Calculated properties

Y2Ni4SnGe3 (space group P-4m2), neutral Ge interstitial, 30-atom cell, from the pure elements by r²SCAN-L (remark: doubtful: it includes the strain energy of another functional's geometry) → ΔE_f 2.4 eV
ordered TaMoSe3.5Te0.5 (space group No. 6), neutral Ta vacancy (V_Ta) (next to 4 Se and 2 Te), 24-atom cell, from the pure elements by SevenNet-l3i5 (machine-learned potential) (remark: doubtful: it includes the strain energy of another functional's geometry) → ΔE_f 3.0 eV
Au2Cu3Pt2 (space group No. 2), neutral Pt-on-Au antisite (Pt_Au), 28-atom cell, from the pure elements by DFT (PBEsol) → ΔE_f -0.1 eV
O6ScSr2Zr (space group No. 14), neutral Zr vacancy (V_Zr), 40-atom cell, from the pure elements by AM05 (remark: doubtful: it includes the strain energy of another functional's geometry) → ΔE_f 17.0 eV